We ran scalar-relativistic r²SCAN on a pair of neutral Te and Re atoms in vacuum (lowest state found, impact parameter b = 0, vs. Ecm) (remark: not checked against measurements; lacks spin-orbit coupling, which matters here) and found that its minimum approach distance at an energy of 1 eV is 1.983 Å, its minimum approach distance at an energy of 3 eV is 1.909 Å, its minimum approach distance at an energy of 10 eV is 1.751 Å, its minimum approach distance at an energy of 30 eV is 1.541 Å, its minimum approach distance at an energy of 100 eV is 1.263 Å and its minimum approach distance at an energy of 300 eV is 1.005 Å.

When a pair of neutral Si and Ni atoms in vacuum (lowest state found, impact parameter b = 0, vs. Ecm) is calculated with scalar-relativistic CCSD(T) (remark: not checked against measurements; less sure, as one determinant describes the pair poorly), the minimum approach distance at an energy of 100 eV is 0.874 Å.

We ran scalar-relativistic MP2 on an isolated pair of neutral Ne and W atoms (lowest electronic state found, head-on collision, by centre-of-mass energy) (remark: not checked against measurements) and found that its minimum approach distance at an energy of 1000 eV is 0.511 Å and its minimum approach distance at an energy of 3000 eV is 0.3504 Å.

When an isolated pair of neutral Ga and Sn atoms (lowest electronic state found, head-on collision, by centre-of-mass energy) is calculated with scalar-relativistic ωB97M-V (remark: not checked against measurements), the minimum approach distance at an energy of 1 eV is 1.995 Å, the minimum approach distance at an energy of 3 eV is 1.859 Å, the minimum approach distance at an energy of 10 eV is 1.632 Å, the minimum approach distance at an energy of 30 eV is 1.385 Å, the minimum approach distance at an energy of 100 eV is 1.116 Å and the minimum approach distance at an energy of 300 eV is 0.886 Å.

We ran scalar-relativistic ωB97M-V on a pair of neutral Ru and Pt atoms in vacuum (lowest state found, impact parameter b = 0, vs. Ecm) (remark: not checked against measurements) and found that its minimum approach distance at an energy of 300 eV is 0.963 Å, its minimum approach distance at an energy of 1000 eV is 0.734 Å and its minimum approach distance at an energy of 3000 eV is 0.538 Å.

When an isolated pair of neutral Ti and Mo atoms (lowest electronic state found, head-on collision, by centre-of-mass energy) is calculated with scalar-relativistic ωB97M-V (remark: not checked against measurements), the minimum approach distance at an energy of 1 eV is 1.619 Å, the minimum approach distance at an energy of 3 eV is 1.534 Å, the minimum approach distance at an energy of 10 eV is 1.394 Å, the minimum approach distance at an energy of 30 eV is 1.225 Å, the minimum approach distance at an energy of 100 eV is 1.004 Å and the minimum approach distance at an energy of 300 eV is 0.800 Å.

When a pair of neutral Ni and Y atoms in vacuum (lowest state found, impact parameter b = 0, vs. Ecm) is calculated with scalar-relativistic PBE0 (remark: not checked against measurements), the minimum approach distance at an energy of 1 eV is 1.669 Å, the minimum approach distance at an energy of 3 eV is 1.585 Å, the minimum approach distance at an energy of 10 eV is 1.428 Å, the minimum approach distance at an energy of 30 eV is 1.239 Å, the minimum approach distance at an energy of 100 eV is 1.005 Å and the minimum approach distance at an energy of 300 eV is 0.799 Å.

When a pair of neutral Br and Mo atoms in vacuum (lowest state found, impact parameter b = 0, vs. Ecm) is calculated with scalar-relativistic CCSD(T) (remark: not checked against measurements), the minimum approach distance at an energy of 1000 eV is 0.633 Å and the minimum approach distance at an energy of 3000 eV is 0.4563 Å.